* Ga2Fe3(10-11) slab (R-3m), 6.7 Å film: DFT (PBEsol) net magnetization 1.38 μB per atom
* HgCd3Se2Te2 (Amm2): GAM E_f -0.35 eV per atom
* CrRbCl3 (C2/c), substitutional Bi on the Cr site (site 2 of 2), 1 in 8: DFT (PBEsol) (remark: not the ground state) ΔE_sub 1.10 eV
* Al2Fe (P4/mmm): DFT (PBEsol) unit cell dimension a 4.138 Å, c-axis length 2.611 Å
* NiPd, slab model of the (11-20) surface, about 8 Å thick, with Fe for the outermost Pd: DFT (PBEsol) average DOS within approximately ±0.2 eV of the Fermi level 1.129 states/eV per atom, spin polarisation in the vicinity of the Fermi level -73.59 %, largest local spin magnetic moment μ_spin 3.211 μ_B
* RhIr (R-3m), neutral Ir vacancy, 32-atom cell: HISS average DOS within approximately ±0.4 eV of the Fermi level 0.694 states/eV per atom
* GaCd2LiTe4 (I-42m): DFT (PBEsol) E_f -0.48 eV per atom
* HgCdMgS3 (Cm): hybrid DFT (HSE06) calculated widest band gap in the vicinity of the Fermi level 2.008 eV, calculated E_gap (HOMO-LUMO) 2.008 eV
* GaMnMg2N4 (Pmn21): DFT (PBEsol) largest local spin magnetic moment μ_spin 1.546 μ_B
* Zn4TaZr5(110) slab (P4/mmm), 9.4 Å film: DFT (r2SCAN) average DOS within approximately ±0.2 eV of the Fermi level 0.947 states/eV per atom
* Mo2Nb2Zr(001) slab (Cmcm), 7.0 Å film: DFT (r2SCAN) average DOS within approximately ±0.2 eV of the Fermi level 1.146 states/eV per atom
* ZnZr2Si(010) slab (Amm2), 7.6 Å film: vdW-DF3-opt2 average DOS within approximately ±0.2 eV of the Fermi level 0.893 states/eV per atom